DFT results

## TiGeO4 [P-421m]
r2SCAN results
volume per atom: 9.9 A^3/atom

## thortveitite-type scandium digermanate
r2SCAN+rVV10 results
volume per atom: 12.4 A^3/atom

## BaSb2P [C2/m]
r2SCAN+rVV10 results
volume per atom: 31.6 A^3/atom

## SnZn2GeN4 [I-4]
HSE06 results
volume per atom: 12.4 A^3/atom

## BiIn16As15 [I-43m]
r2SCAN+rVV10 results
volume per atom: 28.7 A^3/atom

## Ir7MnSr24O48 [P-1]
r2SCAN results
volume per atom: 14.0 A^3/atom

## Nb24TmLa7O72 [Cm]
r2SCAN results
volume per atom: 14.0 A^3/atom

## Sc31NbAg32 [Im-3m], no spin
r2SCAN results
volume per atom: 19.8 A^3/atom